DFT results

* hafnium sulfide Hf2S3 (space group C2/m, monoclinic): r²SCAN average volume per atom 19.8 Å³/atom
* Sb2(NH3)NHCl12 (space group P1, triclinic): r2SCAN+D4 computed minimum vertical gap between the valence and conduction bands 2.30 eV
* barium hafnium oxide Ba2Hf3O8 (space group C2/m, monoclinic): r2SCANh net spin moment 0.00 μB per atom
* sodium zinc cobalt oxide Na2ZnCo2O5 (space group C2/m, monoclinic), compare: mixture: RPBE GGA-RPBE energy gap 0.86 eV
* GdIr3B2 (space group P6/mmm): r²SCAN average volume per atom 13.4 Å³/atom
* hafnium indium nitride Hf3InN (space group Cmcm, orthorhombic): r²SCAN average volume per atom 17.7 Å³/atom
* manganese iron technetium oxide MnFe2TcO6 (space group Pc, monoclinic): r2SCAN+U E_f -1.75 eV atom⁻¹
* Li2BaO(O2) (space group P4/mmm, tetragonal): r²SCAN net spin moment 0.00 μB per atom
* intermetallic Li2CuAl3 (space group P6_3/mmc, hexagonal): GGA-PBE density ρ 2.67 g/cm3, energy relative to competing phases 39 meV atom⁻¹, crystal binding energy relative to isolated atoms 3.00 eV atom⁻¹, DOS(EF) 0.29 per eV per atom
* vanadium molybdenum nitride VMoN2 (space group P6_3/mmc, hexagonal): r²SCAN density ρ 7.63 g/cm3, crystal binding energy relative to isolated atoms 5.88 eV atom⁻¹, DOS(EF) 0.36 per eV per atom
* intermetallic VOsBe (space group Pnma, orthorhombic): r²SCAN density ρ 11.71 g/cm3, energy relative to competing phases 199 meV atom⁻¹, crystal binding energy relative to isolated atoms 5.76 eV atom⁻¹, DOS(EF) 0.65 per eV per atom
* iron platinum germanide FePtGe2 (space group C2/m, monoclinic): r²SCAN average volume per atom 15.4 Å³/atom
* lithium copper oxide LiCu2O3 (space group C2/m, monoclinic): r²SCAN net spin moment 0.09 μB per atom
* SrLaNbVO6 (space group Pc, monoclinic): HSE net spin moment 0.00 μB per atom
* Na2LiVO4 (space group Pc): r²SCAN density ρ 2.68 g/cm3, energy relative to competing phases -2 meV atom⁻¹, crystal binding energy relative to isolated atoms 4.89 eV atom⁻¹
* holmium chromium boride HoCrB4 (space group Cmmm, orthorhombic): GGA-PBE B0 213 GPa
* TlCdIBr2 (space group I4/mcm, tetragonal): r2SCAN+rVV10 net spin moment 0.00 μB per atom
* cesium oxide Cs2O (space group Pbcn, orthorhombic): r2SCAN+rVV10 E_f -1.14 eV atom⁻¹ [experimental value: Cs2O (hexagonal, R-3m): formation enthalpy = -346 kJ/mol (298 K)]
* RbCoO2 (space group P21/c): r2SCAN+U density ρ 4.16 g/cm3 [experimental value: RbCoO2 (orthorhombic, Pbca): density = 4.46 g/cm³ (powder, directly measured, not X-ray density)]
* AgMnO2 (space group C2/m): r²SCAN FM stabilisation energy with both spin configurations on a common structure -55.8 meV per magnetic atom, Δ(E_↑↓ − E_↑↑) per 1% increase in cell volume 1.65 meV per magnetic atom, relative volume difference between parallel and antiparallel spin alignments (parallel minus antiparallel) 0.47 %, local moment size ratio mFM/m_AFM 1.01
* MgNi11 (space group P-3m1): r²SCAN largest atomic magnetic moment 0.81 μ_B, μ0M 0.64 T, magnitude of the spin polarization at the Fermi level 64 %, energy of the lowest non-ferromagnetic order relative to the ferromagnetic state 32 meV per magnetic atom
* γ-LiFeO2: HSE net spin moment 0.00 μB per atom
* sodium thallium gallium selenide Na2TlGaSe4 (space group I-4, tetragonal): HSE computed bandgap 2.00 eV
* lanthanum scandium oxide LaScO3 (space group R3c, rhombohedral): the RPA on formation and cohesion (on PBEsol's orbitals) ΔEf^RPA -3.74 eV atom⁻¹